DFT results

TaNbW4Mo2 [P-4m2], neutral B interstitial, 32-atom cell, from the pure elements by PET-OMAD-S (machine-learned potential) => defect formation energy 1.7 eV
GeHfNi [F-43m, cubic], neutral Ni self-interstitial (Ni_i), 24-site supercell, all Δμ = 0 relative to the elemental phases by hybrid DFT (HSE06) (remark: doubtful: it includes the strain energy of another functional's geometry) => defect formation energy 0.7 eV
Cd7Se5Te2 [I-4m2, tetragonal], neutral vacancy on the Se sublattice (V_Se) (site 3 of 3), 28-site supercell, all Δμ = 0 relative to the elemental phases by r2SCAN+rVV10 (remark: doubtful: it includes the strain energy of another functional's geometry) => defect formation energy 2.8 eV
As2GaSe3Y6 [C2/m, monoclinic], neutral vacancy on the Y sublattice (V_Y) (next to 2 As, 1 Ga and 3 Se), 36-site supercell, all Δμ = 0 relative to the elemental phases by DFT (LDA) (remark: doubtful: it includes the strain energy of another functional's geometry) => defect formation energy 3.7 eV
Ca2Sr5 [C2/m, monoclinic], neutral vacancy on the Ca sublattice (V_Ca), calcium-rich, 28 atoms/cell by DFT (r2SCAN) => defect formation energy 1.1 eV
SSb2SeTe, neutral vacancy on the S sublattice (V_S) (site 1 of 2) in a sheet, 20-site supercell, all Δμ = 0 relative to the elemental phases by hybrid DFT (HSE06) (remark: doubtful: it includes the strain energy of another functional's geometry) => defect formation energy 1.7 eV
SrH4O2I2 [C2/m], neutral O interstitial, 27-atom cell, from the pure elements by hybrid DFT (HSE06) => defect formation energy 0.6 eV
Ag6Ba2Sr [P-31m, trigonal], neutral vacancy on the Ag sublattice (V_Ag), 27-site supercell, all Δμ = 0 relative to the elemental phases by r2SCAN+SOC (remark: doubtful: it includes the strain energy of another functional's geometry) => defect formation energy 0.7 eV
InMgSc2 [Pmmm, orthorhombic], neutral Mg self-interstitial (Mg_i), 32-site supercell, all Δμ = 0 relative to the elemental phases by PET-MAD-S 1.6 (machine-learned potential) => defect formation energy 2.9 eV
Si [P21/m, monoclinic], neutral Si vacancy (V_Si) (site 1 of 9), 36-site supercell, all Δμ = 0 relative to the elemental phases by PET-OMat-S (machine-learned potential) (remark: doubtful: the cell, or its vacuum, may be too small for this result) => defect formation energy 2.2 eV
RhSnSr [P4/nmm, tetragonal], neutral vacancy on the Sn sublattice (V_Sn), 24-site supercell, all Δμ = 0 relative to the elemental phases by DFT (PBEsol) => defect formation energy 2.9 eV
Ga5NSr6 [R-3c, rhombohedral], neutral vacancy on the Ga sublattice (V_Ga) (3-fold site), 24-site supercell, all Δμ = 0 relative to the elemental phases by hybrid DFT (HSE06) (remark: doubtful: it includes the strain energy of another functional's geometry) => defect formation energy 1.5 eV
BPt2Rh [Pmmn, orthorhombic], neutral vacancy on the Rh sublattice (V_Rh), 32-site supercell, all Δμ = 0 relative to the elemental phases by DFT (r2SCAN) => defect formation energy 1.1 eV
AlGaZr6 [P-6m2, hexagonal], neutral vacancy on the Zr sublattice (V_Zr) (site 1 of 2), 24-site supercell, all Δμ = 0 relative to the elemental phases by DFT (PBEsol) => defect formation energy 2.0 eV
Cd2SeTe [Pm, monoclinic], neutral vacancy on the Te sublattice (V_Te) (site 1 of 3), 24-site supercell, all Δμ = 0 relative to the elemental phases by DFT (r2SCAN) => defect formation energy 2.8 eV
CaSe8Y6 [Fm-3m, cubic], neutral vacancy on the Ca sublattice (V_Ca), 60-site supercell, all Δμ = 0 relative to the elemental phases by PET-OMat-S (machine-learned potential) => defect formation energy 2.3 eV